Relaxed structures from a DFT study of these cases:
- MoCl5 adsorbed on a full inhibitor layer of octylphosphonic acid (bound by OctPO3H2 → OctPO3H2*; 4.5 per nm²) on amorphous Al2O3 with 7.2 OH per nm²
- the reaction [C8H18O3P]H* + MoCl5 → [C8H18O3P]MoCl4* + HCl at a full inhibitor layer of octylphosphonic acid (bound by OctPO3H2 → OctPO3H2*; 4.5 per nm²) on amorphous Al2O3 with 7.2 OH per nm²
- the reaction MoCl5 → MoCl4* + Cl* at a full inhibitor layer of octylphosphonic acid (bound by OctPO3H2 → OctPO3H2*; 4.5 per nm²) on amorphous Al2O3 with 7.2 OH per nm²
- the reaction O-H* + MoCl5 → O-MoCl4* + HCl at a full inhibitor layer of octylphosphonic acid (bound by OctPO3H2 → OctPO3H2*; 4.5 per nm²) on amorphous Al2O3 with 7.2 OH per nm²
- MoCl5 adsorbed on a full inhibitor layer of octylphosphonic acid (bound by OctPO3H2 → OctPO3H2*; 4.5 per nm²), less one molecule per cell, on amorphous Al2O3 with 7.2 OH per nm²
- the reaction [C8H17O3P]H* + MoCl5 → [C8H17O3P]MoCl4* + HCl at a full inhibitor layer of octylphosphonic acid (bound by OctPO3H2 → OctPO3H2*; 4.5 per nm²), less one molecule per cell, on amorphous Al2O3 with 7.2 OH per nm²
- the reaction O-H* + MoCl5 → O-MoCl4* + HCl at a full inhibitor layer of octylphosphonic acid (bound by OctPO3H2 → OctPO3H2*; 4.5 per nm²), less one molecule per cell, on amorphous Al2O3 with 7.2 OH per nm²
- the reaction MoCl5 → MoCl4* + Cl* at a full inhibitor layer of octylphosphonic acid (bound by OctPO3H2 → OctPO3H2*; 4.5 per nm²), less one molecule per cell, on amorphous Al2O3 with 7.2 OH per nm²

They can include metastable forms and reference structures, such as a clean host or a free molecule. Learned potentials proposed many of the starting structures, and made any amorphous part.

A slab (Al36C32H90O73P4), relaxed in r2SCAN+rVV10 with the first 52 atoms held:
235
Lattice="10.3634 0 0 -0.0736 10.699 0 0 0 37.5" pbc="T T F"
H 0.559 4.656 6
H 9.607 0.713 6.199
H 5.632 10.403 6.731
O 0.467 5.129 6.829
O 9.748 10.666 6.761
H 9.216 6.821 7.071
O 5.081 10.394 7.52
H 5.85 3.325 7.611
H 1.074 0.032 7.696
O 8.667 6.339 7.703
O 9.895 2.857 7.856
O 7.309 9.059 7.923
O 7.394 1.112 8.008
O 5.21 2.731 8.013
O 2.407 3.369 8.13
Al 9.449 4.684 8.081
Al 1.776 5.05 8.104
O 2.843 6.349 8.106
Al 8.641 10.293 8.097
O 1.708 0.529 8.281
Al 1.059 2.227 8.485
Al 5.694 1.061 8.626
O 7.882 4.029 8.639
O 9.609 8.793 8.656
Al 8.473 2.212 8.85
Al 5.698 9.097 8.78
Al 8.071 7.672 8.858
O 3.776 9.044 9.201
Al 3.864 3.176 9.336
O 0.419 4.942 9.326
O 9.387 0.712 9.424
Al 3.141 7.388 9.432
O 4.031 1.361 9.509
O 6.329 7.542 9.528
Al 2.936 10.63 9.5
O 5.972 10.427 9.972
Al 6.879 4.149 10.114
O 0.801 2.328 10.245
O 5.134 4.168 10.174
Al 10.305 8.272 10.16
O 1.593 7.613 10.329
O 9.011 7.104 10.36
O 7.605 2.534 10.503
O 2.728 4.054 10.619
Al 0.226 0.58 10.739
O 4.096 6.629 10.674
Al 0.954 4.024 10.782
O 1.936 10.629 10.955
O 7.274 5.504 11.122
Al 5.875 6.843 11.183
O 9.971 9.604 11.252
Al 4.009 4.947 11.604
Al 5.962 10.113 11.626
Al 8.888 5.921 11.698
O 9.996 4.511 11.898
Al 8.07 1.837 12.104
Al 2.034 7.187 12.087
O 6.424 8.458 12.191
O 9.775 1.266 12.294
O 4.436 10.543 12.415
O 6.914 0.577 12.601
O 5.258 5.981 12.605
O 0.305 7.413 12.632
Al 2.625 10.354 12.638
O 4.61 3.558 12.682
O 2.523 5.609 12.719
Al 10.139 9.113 12.879
O 2.807 8.514 12.978
O 7.759 3.189 13.207
O 2.391 1.454 13.254
O 8.573 5.953 13.497
O 0.978 10.184 13.471
Al 0.62 1.217 13.696
Al 3.599 2.593 13.709
Al 6.086 3.419 13.747
Al 9.416 4.275 13.811
Al 5.369 0.276 13.935
Al 7.129 8.515 13.866
O 8.871 8.646 13.963
O 0.13 2.853 14.221
Al 5.177 6.193 14.298
Al 9.969 6.926 14.324
O 5.149 1.943 14.428
O 0.455 5.366 14.445
Al 2.207 5.447 14.628
O 2.859 3.743 14.831
O 6.523 7.204 14.844
Al 2.896 8.372 14.822
O 6.459 9.917 14.794
O 3.746 10.118 14.77
O 6.02 4.747 14.891
O 3.598 6.699 14.86
H 0.648 3.185 14.965
O 1.095 7.878 15.099
O 0.263 0.716 15.493
O 8.566 4.265 15.505
Al 7.525 5.745 15.478
H 0.344 10.476 15.649
H 9.596 0.95 15.713
H 3.591 10.47 15.658
O 8.285 1.313 15.84
H 2.789 3.41 15.787
O 9.027 6.879 15.937
H 1.087 7.653 16.041
H 8.76 7.779 16.177
Al 7.176 10.688 16.199
Al 8.309 2.916 16.573
O 1.977 5.559 16.579
O 2.918 8.667 16.631
O 5.938 0.68 17.153
O 6.935 5.786 17.219
O 8.112 9.515 17.187
O 2.585 3.212 17.327
H 6.117 1.698 17.364
O 6.774 2.972 17.448
H 6.2 3.743 17.358
H 5.164 0.218 17.674
O 9.659 2.769 17.714
P 2.61 4.694 17.657
H 9.348 6.372 17.688
O 4.15 5.064 17.814
H 7.608 8.86 17.813
H 8.721 10.138 17.822
H 4.275 6.034 17.88
P 3.338 8.944 18.067
H 1.764 2.203 18.172
O 4.026 10.249 18.3
P 7.396 6.425 18.523
O 4.275 7.729 18.526
O 9.427 0.345 18.621
O 8.983 6.341 18.602
H 5.25 7.94 18.618
H 1.329 7.894 18.748
O 6.92 7.862 18.674
H 1.21 9.646 18.724
O 1.241 1.565 18.76
P 10.048 1.706 18.761
C 1.847 8.814 19.042
H 0.772 4.906 19.142
C 1.853 5.051 19.242
H 2.008 6.121 19.411
H 6.985 4.395 19.636
C 6.795 5.444 19.885
H 5.707 5.57 19.87
C 9.542 2.392 20.341
H 8.461 2.553 20.255
H 2.147 3.213 20.345
H 10 3.382 20.439
C 2.424 4.268 20.427
H 3.519 4.299 20.4
C 2.067 8.862 20.55
H 2.862 8.161 20.832
H 2.425 9.86 20.824
H -0.009 9.19 21.023
H 0.477 7.509 21.063
H 8.401 5.499 21.328
C 7.352 5.806 21.262
C 0.804 8.522 21.33
H 9.372 0.549 21.434
H 7.336 6.892 21.403
H 0.563 1.343 21.623
C 9.848 1.527 21.558
H 0.839 4.936 21.728
C 1.934 4.839 21.754
H 2.316 5.861 21.87
H 6.492 4.055 22.176
H 5.5 5.494 22.295
C 6.536 5.136 22.362
C 9.353 2.179 22.842
H 8.276 2.368 22.755
C 1.022 8.61 22.834
H 1.901 3.003 22.876
H 9.824 3.164 22.954
H 3.418 3.873 22.985
C 2.33 4.009 22.968
H 1.926 8.046 23.099
H 1.226 9.652 23.112
H 10.032 7.035 23.386
H 9.307 8.631 23.405
C 10.222 8.081 23.66
C 7.061 5.39 23.767
H 8.069 4.966 23.865
H 7.169 6.47 23.927
H 9.146 0.366 23.983
C 9.616 1.352 24.091
H 0.33 1.164 24.186
H 0.796 4.848 24.226
C 1.874 4.638 24.279
H 2.36 5.616 24.398
H 6.045 3.726 24.679
H 5.148 5.23 24.731
C 6.154 4.806 24.843
H 8.028 2.222 25.25
C 0.111 8.172 25.159
C 9.103 2.025 25.356
H 1.651 2.812 25.393
H 1.048 7.652 25.397
H 0.266 9.221 25.441
H 9.579 3.009 25.46
C 2.154 3.781 25.506
H 3.226 3.56 25.564
H 9.205 6.533 25.704
H 8.413 8.092 25.76
C 9.353 7.579 25.998
C 6.644 5.055 26.263
H 7.647 4.625 26.387
H 6.756 6.134 26.425
H 8.856 0.235 26.526
C 9.341 1.215 26.622
H 0.052 1.01 26.727
H 0.63 4.675 26.73
C 1.698 4.435 26.804
H 2.213 5.396 26.923
H 5.613 3.402 27.17
H 4.714 4.904 27.188
C 5.716 4.483 27.326
C 9.619 7.658 27.494
H 7.759 2.102 27.77
H 0.176 7.13 27.754
H 9.733 8.696 27.818
C 8.833 1.911 27.878
H 1.423 2.607 27.936
H 9.309 2.896 27.958
C 1.945 3.563 28.028
H 3.009 3.345 28.144
H 8.806 7.213 28.073
C 6.197 4.758 28.744
H 1.599 4.044 28.945
H 7.193 4.338 28.907
H 6.258 5.833 28.932
H 8.597 0.136 29.099
C 9.09 1.11 29.146
H 10.159 0.931 29.286
H 5.527 4.328 29.489
H 8.72 1.628 30.033

A slab (Al36C32H90O73P4), relaxed in r2SCAN+rVV10 with the first 52 atoms held:
235
Lattice="10.3634 0 0 -0.0736 10.699 0 0 0 37.5" pbc="T T F"
H 0.559 4.656 6
H 9.607 0.713 6.199
H 5.632 10.403 6.731
O 0.467 5.129 6.829
O 9.748 10.666 6.761
H 9.216 6.821 7.071
O 5.081 10.394 7.52
H 5.85 3.325 7.611
H 1.074 0.032 7.696
O 8.667 6.339 7.703
O 9.895 2.857 7.856
O 7.309 9.059 7.923
O 7.394 1.112 8.008
O 5.21 2.731 8.013
O 2.407 3.369 8.13
Al 9.449 4.684 8.081
Al 1.776 5.05 8.104
O 2.843 6.349 8.106
Al 8.641 10.293 8.097
O 1.708 0.529 8.281
Al 1.059 2.227 8.485
Al 5.694 1.061 8.626
O 7.882 4.029 8.639
O 9.609 8.793 8.656
Al 8.473 2.212 8.85
Al 5.698 9.097 8.78
Al 8.071 7.672 8.858
O 3.776 9.044 9.201
Al 3.864 3.176 9.336
O 0.419 4.942 9.326
O 9.387 0.712 9.424
Al 3.141 7.388 9.432
O 4.031 1.361 9.509
O 6.329 7.542 9.528
Al 2.936 10.63 9.5
O 5.972 10.427 9.972
Al 6.879 4.149 10.114
O 0.801 2.328 10.245
O 5.134 4.168 10.174
Al 10.305 8.272 10.16
O 1.593 7.613 10.329
O 9.011 7.104 10.36
O 7.605 2.534 10.503
O 2.728 4.054 10.619
Al 0.226 0.58 10.739
O 4.096 6.629 10.674
Al 0.954 4.024 10.782
O 1.936 10.629 10.955
O 7.274 5.504 11.122
Al 5.875 6.843 11.183
O 9.971 9.604 11.252
Al 4.009 4.947 11.604
Al 5.959 10.116 11.629
Al 8.887 5.92 11.7
O 9.992 4.51 11.893
Al 8.07 1.837 12.104
Al 2.035 7.191 12.086
O 6.422 8.461 12.196
O 9.773 1.263 12.293
O 4.433 10.541 12.424
O 6.91 0.583 12.6
O 5.261 5.977 12.603
O 0.303 7.415 12.63
Al 2.621 10.353 12.638
O 4.61 3.557 12.687
O 2.52 5.609 12.707
Al 10.137 9.115 12.879
O 2.809 8.516 12.981
O 7.763 3.188 13.211
O 2.394 1.45 13.26
O 8.57 5.948 13.504
O 0.977 10.184 13.469
Al 0.618 1.215 13.693
Al 3.598 2.593 13.717
Al 6.088 3.414 13.751
Al 9.416 4.27 13.814
Al 5.36 0.274 13.943
Al 7.128 8.521 13.872
O 8.871 8.646 13.961
O 0.15 2.862 14.199
Al 5.188 6.191 14.296
Al 9.972 6.928 14.321
O 5.147 1.942 14.437
O 0.456 5.367 14.428
Al 2.21 5.452 14.605
O 2.857 3.748 14.836
O 3.605 6.692 14.834
O 6.529 7.204 14.849
Al 2.906 8.365 14.829
O 6.464 9.93 14.797
O 3.747 10.109 14.796
H 0.716 3.216 14.897
O 6.03 4.745 14.891
O 1.101 7.884 15.102
O 0.232 0.722 15.474
O 8.582 4.258 15.523
Al 7.539 5.74 15.476
H 0.309 10.483 15.642
H 9.561 0.975 15.709
H 3.609 10.458 15.69
H 2.839 3.461 15.811
O 8.283 1.34 15.878
O 9.032 6.888 15.935
H 1.105 7.615 16.033
Al 7.244 0.009 16.205
H 8.759 7.793 16.153
O 1.957 5.597 16.53
Al 8.296 2.939 16.627
O 2.977 8.574 16.65
O 5.944 0.689 17.177
O 6.965 5.745 17.225
O 8.106 9.512 17.16
H 6.108 1.724 17.371
O 6.732 2.982 17.448
O 2.678 3.317 17.35
H 6.176 3.765 17.372
H 5.124 0.26 17.645
P 2.561 4.796 17.669
H 9.307 6.516 17.698
H 7.557 8.875 17.765
H 8.723 10.12 17.802
O 9.569 2.795 17.863
H 1.803 2.226 18.01
O 4.038 5.287 17.978
H 4.079 6.258 18.138
P 3.248 9.025 18.078
O 3.894 10.367 18.203
O 1.283 1.483 18.458
P 7.342 6.488 18.497
H 1.064 9.729 18.46
O 9.44 0.318 18.595
O 8.929 6.537 18.609
O 6.771 7.899 18.554
P 10.121 1.649 18.739
H 1.206 7.997 18.674
H 5.142 8.03 18.7
O 4.148 7.892 18.769
C 1.677 8.952 18.926
H 0.591 4.72 18.962
C 1.595 5.119 19.14
H 1.478 6.205 19.185
H 5.758 5.267 19.691
C 6.788 5.563 19.92
H 7.373 4.64 19.974
C 1.718 9.156 20.437
C 9.997 2.155 20.457
H 10.265 3.214 20.498
H 2.172 3.535 20.501
C 2.172 4.63 20.466
H 7.833 2.328 20.561
H 3.219 4.941 20.552
H 9.985 9.63 20.623
H 2.092 10.164 20.649
H -0.005 7.938 20.864
H 2.436 8.459 20.884
H 0.424 1.615 20.99
H 6.424 7.37 21
C 0.349 8.953 21.085
C 8.66 1.928 21.159
C 6.83 6.378 21.213
H 8.477 0.853 21.252
H 0.299 5.079 21.435
H 7.868 6.542 21.523
C 1.372 5.212 21.627
H 1.529 6.298 21.647
H 4.666 7.974 21.826
H 5.156 5.231 21.949
H 8.746 3.676 22.405
C 6.038 5.742 22.356
C 8.69 2.586 22.535
C 0.387 9.165 22.592
H 3.534 7.004 22.74
H 6.64 4.967 22.84
C 4.427 7.637 22.84
H 0.639 10.212 22.808
H 8.616 9.352 22.879
H 9.625 2.304 23.039
H 6.576 2.516 22.986
H 1.508 3.551 22.988
C 1.702 4.632 22.992
H 1.204 8.569 23.02
H 9.244 7.733 23.13
H 2.774 4.749 23.2
H 3.335 9.455 23.159
C 9.458 8.795 23.31
C 5.575 6.782 23.376
C 7.529 2.252 23.46
H 7.503 1.168 23.623
H 6.419 7.431 23.638
C 4.083 8.854 23.688
H 4.97 9.496 23.783
H 10.185 5.196 23.867
C 0.891 5.295 24.097
H 1.098 6.374 24.094
H 5.268 6.286 24.304
H 7.733 4.059 24.602
C 7.667 2.981 24.794
C 9.53 9.039 24.812
H 2.789 7.736 24.996
H 9.677 10.111 25.003
C 3.55 8.524 25.079
H 8.627 2.701 25.25
H 0.058 8.539 25.212
H 7.417 9.084 25.223
H 2.088 10.111 25.189
H 6.042 0.652 25.424
H 5.589 3.039 25.383
H 8.142 7.494 25.354
H 0.897 3.667 25.499
C 1.156 4.733 25.484
C 8.308 8.554 25.581
H 2.231 4.789 25.702
H 4.351 8.107 25.699
C 6.552 2.717 25.799
C 2.947 9.747 25.757
H 3.676 10.558 25.809
C 6.455 1.258 26.238
H 9.675 5.419 26.346
H 7.465 0.873 26.417
C 0.383 5.456 26.579
H 0.659 6.517 26.567
H 6.724 3.34 26.685
H 2.612 9.535 26.774
C 8.448 8.735 27.086
H 8.619 9.784 27.342
H 4.605 1.475 27.353
C 5.613 1.077 27.493
H 9.297 8.162 27.468
H 7.555 8.404 27.619
H 5.519 0.024 27.768
H 0.333 3.825 28.005
C 0.632 4.874 27.963
H 1.693 4.923 28.22
H 6.06 1.606 28.337
H 0.077 5.411 28.733

A slab (Al36C32Cl5H90MoO73P4, net moment 1 μB), relaxed in r2SCAN+rVV10 with the first 52 atoms held:
241
Lattice="10.3634 0 0 -0.0736 10.699 0 0 0 37.5" pbc="T T F"
H 0.559 4.656 6
H 9.607 0.713 6.199
H 5.632 10.403 6.731
O 0.467 5.129 6.829
O 9.748 10.666 6.761
H 9.216 6.821 7.071
O 5.081 10.394 7.52
H 5.85 3.325 7.611
H 1.074 0.032 7.696
O 8.667 6.339 7.703
O 9.895 2.857 7.856
O 7.309 9.059 7.923
O 7.394 1.112 8.008
O 5.21 2.731 8.013
O 2.407 3.369 8.13
Al 9.449 4.684 8.081
Al 1.776 5.05 8.104
O 2.843 6.349 8.106
Al 8.641 10.293 8.097
O 1.708 0.529 8.281
Al 1.059 2.227 8.485
Al 5.694 1.061 8.626
O 7.882 4.029 8.639
O 9.609 8.793 8.656
Al 8.473 2.212 8.85
Al 5.698 9.097 8.78
Al 8.071 7.672 8.858
O 3.776 9.044 9.201
Al 3.864 3.176 9.336
O 0.419 4.942 9.326
O 9.387 0.712 9.424
Al 3.141 7.388 9.432
O 4.031 1.361 9.509
O 6.329 7.542 9.528
Al 2.936 10.63 9.5
O 5.972 10.427 9.972
Al 6.879 4.149 10.114
O 0.801 2.328 10.245
O 5.134 4.168 10.174
Al 10.305 8.272 10.16
O 1.593 7.613 10.329
O 9.011 7.104 10.36
O 7.605 2.534 10.503
O 2.728 4.054 10.619
Al 0.226 0.58 10.739
O 4.096 6.629 10.674
Al 0.954 4.024 10.782
O 1.936 10.629 10.955
O 7.274 5.504 11.122
Al 5.875 6.843 11.183
O 9.971 9.604 11.252
Al 4.009 4.947 11.604
Al 5.953 10.109 11.624
Al 8.891 5.914 11.705
O 10.013 4.512 11.917
Al 8.042 1.85 12.103
Al 2.031 7.189 12.085
O 9.745 1.301 12.229
O 6.396 8.452 12.188
O 4.42 10.561 12.389
O 6.889 0.586 12.614
O 5.256 5.98 12.616
O 0.313 7.416 12.649
O 4.634 3.561 12.67
O 2.52 5.611 12.731
Al 2.621 10.36 12.651
Al 10.131 9.129 12.898
O 2.817 8.502 12.971
O 2.326 1.499 13.207
O 7.747 3.178 13.251
O 8.577 5.916 13.508
O 1.001 10.196 13.461
Al 0.531 1.208 13.628
Al 3.562 2.604 13.638
Al 6.068 3.414 13.8
Al 5.337 0.308 13.899
Al 9.414 4.276 13.857
Al 7.091 8.499 13.868
O 8.832 8.575 13.909
O 0.136 2.848 14.261
Al 5.156 6.201 14.305
Al 9.933 6.941 14.322
O 5.072 1.95 14.432
O 0.451 5.386 14.512
Al 2.207 5.47 14.63
O 3.584 10.175 14.708
O 2.872 3.772 14.784
Al 2.858 8.407 14.815
O 6.311 9.864 14.764
O 9.732 0.441 14.853
H 0.771 3.195 14.901
O 3.579 6.735 14.88
O 6.511 7.182 14.859
O 5.968 4.748 14.964
O 1.076 7.933 15.115
H 8.876 0.919 15.203
H 3.263 10.667 15.478
O 8.522 4.255 15.583
Al 7.491 5.751 15.562
H 9.999 10.636 15.622
H 3.082 3.518 15.727
O 7.737 1.382 15.847
O 9.001 6.9 15.937
H 0.947 7.921 16.071
H 8.664 7.782 16.192
Al 6.923 10.577 16.253
Al 8.318 2.844 16.59
O 2.108 5.459 16.632
O 1.682 1.386 16.691
O 2.99 8.721 16.695
H 2.294 2.143 16.987
O 5.507 0.493 17.107
O 7.875 9.382 17.079
O 3.221 3.269 17.308
O 6.965 5.962 17.337
O 9.838 2.415 17.39
H 8.73 9.798 17.365
O 10.16 10.562 17.38
H 5.688 1.411 17.451
H 9.476 6.231 17.482
H 5.113 5.005 17.552
H 4.897 0.043 17.749
P 0.43 1.232 17.656
P 2.888 4.7 17.684
O 4.313 5.42 17.928
Cl 6.681 3.063 18.027
P 3.098 8.731 18.19
H 7.547 8.484 18.275
O 9.242 6.033 18.424
H 4.308 6.884 18.377
P 7.697 6.322 18.633
H 1.15 7.482 18.629
H 0.846 9.203 18.635
O 3.598 10.166 18.634
O 4.205 7.808 18.756
O 7.46 7.798 19.025
C 1.538 8.437 18.999
H 1.067 4.495 19.154
C 1.004 1.403 19.331
C 2.085 4.887 19.265
H 1.394 2.415 19.433
H 1.958 5.961 19.41
H 1.855 0.731 19.456
H 3.795 10.29 19.62
H 6.221 4.967 19.839
H 7.873 4.484 20.033
C 7.219 5.357 20.047
Cl 6.928 0.196 20.107
H 9.447 1.801 20.248
H 9.904 0.118 20.262
C 10.302 1.129 20.389
H 2.89 3.232 20.437
C 2.804 4.321 20.489
H 3.83 4.694 20.514
C 1.651 8.452 20.529
H 2.485 7.817 20.852
H 9.891 8.627 20.921
H 1.911 9.462 20.86
H 0.136 6.982 20.972
O 4.03 10.632 21.121
C 0.379 8.016 21.249
H 5.073 6.027 21.419
C 7.229 6.041 21.42
H 5.771 7.638 21.351
H 8.012 6.798 21.484
Cl 5.822 2.832 21.665
H 1.015 4.456 21.681
C 0.499 1.295 21.795
C 2.074 4.74 21.76
H 2.079 5.835 21.819
C 5.885 6.651 21.813
H 1.375 0.645 21.926
Mo 5.446 0.576 21.94
H 0.87 2.318 21.918
H 7.485 5.267 22.151
H 9.359 10.689 22.727
H 8.98 1.676 22.756
C 0.552 8.128 22.761
C 9.836 0.998 22.875
H 2.67 3.077 22.999
C 2.659 4.17 23.042
H 0.775 9.17 23.019
H 3.71 4.467 23.131
H 1.436 7.557 23.064
Cl 6.731 9.872 23.133
H 8.831 8.246 23.25
H 4.323 8.374 23.205
H 9.482 6.617 23.312
C 5.733 6.75 23.324
H 3.592 6.806 23.486
C 9.706 7.663 23.559
H 6.59 7.286 23.74
H 5.772 5.739 23.752
C 4.447 7.436 23.76
Cl 4.416 1.084 23.974
H 0.837 4.334 24.181
C 0.031 1.126 24.285
C 1.892 4.628 24.275
H 1.89 5.724 24.315
H 0.847 0.402 24.424
H 0.491 2.114 24.406
C 9.893 7.788 25.066
H 2.992 9.344 25.121
H 8.546 1.673 25.238
H 8.781 10.652 25.232
C 4.406 7.736 25.252
H 10.293 8.783 25.304
C 9.341 0.927 25.366
H 0.288 7.07 25.397
H 2.272 7.773 25.404
H 5.258 8.378 25.508
H 2.414 2.991 25.573
C 2.457 4.087 25.58
H 3.522 4.343 25.646
H 8.183 6.591 25.59
H 7.878 8.316 25.594
C 3.114 8.412 25.685
H 4.539 6.804 25.818
C 8.62 7.557 25.868
H 0.66 4.394 26.718
C 9.905 1.019 26.777
C 1.729 4.622 26.806
H 1.805 5.716 26.82
H 0.284 0.224 26.918
H 0.089 1.963 26.886
C 3.057 8.701 27.177
C 8.874 7.597 27.368
H 2.103 9.15 27.463
H 3.851 9.39 27.472
H 9.562 6.802 27.668
H 9.326 8.548 27.661
H 8.184 10.694 27.745
C 8.826 0.923 27.846
H 8.118 1.75 27.759
H 3.18 7.784 27.76
H 7.952 7.476 27.939
H 2.187 2.965 28.128
C 2.273 4.055 28.11
H 3.331 4.302 28.23
H 9.249 0.948 28.852
H 1.738 4.448 28.976

A slab (Al36C32Cl4H89MoO73P4, net moment 1 μB), relaxed in r2SCAN+rVV10 with the first 52 atoms held:
239
Lattice="10.3634 0 0 -0.0736 10.699 0 0 0 37.5" pbc="T T F"
H 0.559 4.656 6
H 9.607 0.713 6.199
H 5.632 10.403 6.731
O 0.467 5.129 6.829
O 9.748 10.666 6.761
H 9.216 6.821 7.071
O 5.081 10.394 7.52
H 5.85 3.325 7.611
H 1.074 0.032 7.696
O 8.667 6.339 7.703
O 9.895 2.857 7.856
O 7.309 9.059 7.923
O 7.394 1.112 8.008
O 5.21 2.731 8.013
O 2.407 3.369 8.13
Al 9.449 4.684 8.081
Al 1.776 5.05 8.104
O 2.843 6.349 8.106
Al 8.641 10.293 8.097
O 1.708 0.529 8.281
Al 1.059 2.227 8.485
Al 5.694 1.061 8.626
O 7.882 4.029 8.639
O 9.609 8.793 8.656
Al 8.473 2.212 8.85
Al 5.698 9.097 8.78
Al 8.071 7.672 8.858
O 3.776 9.044 9.201
Al 3.864 3.176 9.336
O 0.419 4.942 9.326
O 9.387 0.712 9.424
Al 3.141 7.388 9.432
O 4.031 1.361 9.509
O 6.329 7.542 9.528
Al 2.936 10.63 9.5
O 5.972 10.427 9.972
Al 6.879 4.149 10.114
O 0.801 2.328 10.245
O 5.134 4.168 10.174
Al 10.305 8.272 10.16
O 1.593 7.613 10.329
O 9.011 7.104 10.36
O 7.605 2.534 10.503
O 2.728 4.054 10.619
Al 0.226 0.58 10.739
O 4.096 6.629 10.674
Al 0.954 4.024 10.782
O 1.936 10.629 10.955
O 7.274 5.504 11.122
Al 5.875 6.843 11.183
O 9.971 9.604 11.252
Al 4.009 4.947 11.604
Al 5.954 10.098 11.619
Al 8.885 5.918 11.707
O 10.002 4.51 11.913
Al 8.032 1.846 12.094
Al 2.037 7.194 12.085
O 9.731 1.296 12.233
O 6.403 8.445 12.191
O 4.424 10.578 12.353
O 6.887 0.585 12.605
O 5.266 5.968 12.609
O 4.608 3.565 12.684
O 2.508 5.605 12.717
O 0.323 7.421 12.665
Al 2.626 10.382 12.675
Al 10.133 9.129 12.897
O 2.821 8.511 12.963
O 2.295 1.532 13.211
O 7.736 3.168 13.244
O 8.568 5.912 13.514
O 0.979 10.213 13.476
Al 0.504 1.214 13.63
Al 3.54 2.619 13.674
Al 6.057 3.408 13.789
Al 9.422 4.276 13.831
Al 5.35 0.326 13.868
Al 7.096 8.508 13.88
O 8.84 8.574 13.911
O 0.136 2.854 14.256
Al 5.166 6.188 14.297
Al 9.948 6.95 14.335
O 5.068 1.955 14.436
O 0.444 5.382 14.498
Al 2.199 5.486 14.622
O 3.538 10.261 14.591
O 6.309 9.874 14.741
O 2.86 3.78 14.84
O 3.589 6.708 14.835
Al 2.924 8.41 14.803
O 9.719 0.471 14.943
H 0.761 3.205 14.904
O 6.512 7.178 14.866
O 5.979 4.736 14.96
H 8.846 0.874 15.248
O 1.151 7.925 15.157
H 3.298 0.045 15.368
Al 7.521 5.743 15.505
O 8.514 4.221 15.552
H 10.1 0.067 15.766
H 3.129 3.595 15.785
O 9.006 6.866 15.923
O 7.583 1.369 16.022
H 1.062 7.82 16.115
H 8.719 7.754 16.203
Al 6.794 10.513 16.339
Al 8.369 2.816 16.558
O 2.029 5.55 16.61
O 3.362 8.768 16.569
O 7.99 9.41 17.002
O 1.904 1.532 17.229
O 9.932 2.457 17.242
O 5.209 10.504 17.164
O 7.019 5.779 17.344
H 8.818 9.872 17.28
H 2.44 2.368 17.426
O 3.417 3.565 17.399
H 5.173 5.416 17.434
H 9.765 5.575 17.447
O -0.033 10.649 17.441
O 4.332 5.864 17.644
P 4.312 9.334 17.617
P 2.976 4.997 17.655
P 0.46 1.339 17.837
H 4.921 7.318 17.939
H 6.332 3.16 17.96
H 7.991 8.368 17.956
O 7.286 3.059 18.099
O 5.32 8.216 18.054
O 9.344 5.35 18.298
P 7.977 6.127 18.501
H 2.657 10.605 18.631
H 7.384 2.246 18.659
O 8.258 7.626 18.651
H 1.875 8.264 18.771
C 3.323 9.825 19.001
O 7.801 0.689 19.301
C 2.318 5.232 19.303
H 1.799 6.192 19.322
H 1.546 4.471 19.456
C 0.419 1.641 19.616
C 2.538 8.637 19.559
H 10.149 2.527 19.735
H 3.984 10.267 19.746
H 3.246 7.836 19.802
H 10.215 0.808 20.038
H 2.369 2.555 19.965
H 7.009 4.624 20.134
C 7.43 5.63 20.118
H 4.224 5.844 20.078
C 1.697 1.829 20.432
H 3.856 4.168 20.398
C 3.413 5.17 20.371
H 6.639 6.343 20.379
H 2.261 0.899 20.48
Cl 5.237 1.744 20.598
H 1.019 9.767 20.59
H 9.226 6.622 20.83
C 1.709 8.945 20.803
Mo 7.249 0.524 20.89
H 9.239 4.872 21.01
H 1.06 8.083 21.005
C 8.607 5.761 21.104
Cl 5.902 9.313 21.215
H 2.438 6.534 21.717
C 1.33 2.262 21.849
H 0.842 3.246 21.812
C 2.96 5.573 21.766
Cl 8.861 10.008 21.945
H 3.134 10.147 21.903
Cl 7.965 2.353 22.12
C 2.523 9.252 22.056
H 0.564 1.579 22.235
H 2.235 4.857 22.161
H 3.244 8.444 22.229
H 4.856 6.431 22.288
H 3.282 2.973 22.438
C 8.172 5.939 22.551
H 4.703 4.739 22.72
C 4.156 5.691 22.702
H 7.678 6.912 22.655
H 2.977 1.31 22.841
C 2.507 2.297 22.811
H 7.438 5.175 22.826
H 10.179 6.497 23.086
H 0.943 10.251 23.115
C 1.645 9.43 23.289
H 1.02 8.535 23.417
H 9.766 4.837 23.479
C 9.374 5.863 23.485
C 3.793 6.101 24.12
H 3.236 7.043 24.086
C 2.104 2.709 24.219
H 1.635 3.702 24.189
H 3.018 10.595 24.47
H 1.328 2.026 24.59
H 3.108 5.367 24.556
H 5.71 6.976 24.557
C 2.401 9.698 24.583
H 4.069 3.372 24.801
H 3.103 8.882 24.786
C 9.075 6.288 24.914
H 8.75 7.337 24.915
C 5.015 6.26 25.014
H 5.557 5.305 25.058
C 3.271 2.732 25.197
H 3.71 1.73 25.271
H 8.229 5.707 25.302
H 0.771 6.66 25.422
H 0.78 10.697 25.578
C 10.271 6.126 25.843
C 1.467 9.867 25.775
H 0.198 5.068 25.878
H 0.838 8.974 25.862
C 4.681 6.716 26.428
H 4.181 7.688 26.379
H 2.477 4.231 26.511
C 2.881 3.215 26.587
H 3.956 6.024 26.871
H 6.641 7.515 26.906
H 2.908 0.295 27.028
H 2.062 2.594 26.969
C 2.201 10.106 27.087
H 4.878 3.796 27.191
H 9.703 7.676 27.218
C 10.013 6.625 27.259
C 5.909 6.818 27.322
H 2.846 9.26 27.337
H 6.403 5.847 27.419
C 4.046 3.195 27.566
H 4.418 2.178 27.713
H 9.165 6.077 27.685
H 1.718 7.035 27.758
H 1.506 10.247 27.918
C 0.866 6.483 28.163
H 1.166 5.436 28.255
H 5.651 7.161 28.325
H 3.763 3.592 28.543
H 0.67 6.864 29.167
